DFT results

GFN1-xTB (tight binding) run on ordered MoS1.5Se0.5 [Pmn21, no. 31] (remark: doubtful: it relaxed to a cell whose proportions differ from the given one's by over 8%) finished: relative energy E_rel (reference: Pmm2 ordering) = -0.109 meV/atom
PET-MAD-S 1.6 (machine-learned potential) run on ordered InP0.25As0.75 [Amm2, no. 38] finished: relative energy E_rel (reference: Pmm2 ordering) = 1.782 meV/atom
PET-OMAD-S+D3(BJ) (machine-learned potential) run on ordered InSb0.5As0.5 [P-4m2, no. 115], 67% unlike-species pairs, P-4m2 ordering finished: relative energy E_rel (reference: Pmm2 ordering) = 1.129 meV/atom
HSE06 run on Ba2 O6 Sc1 Ta1 [P4/mmm, no. 123], 33% unlike-species pairs, P4/mmm ordering (remark: doubtful: it includes the strain energy of another functional's geometry) finished: relative energy E_rel (reference: Pmm2 ordering) = 0.659 meV/atom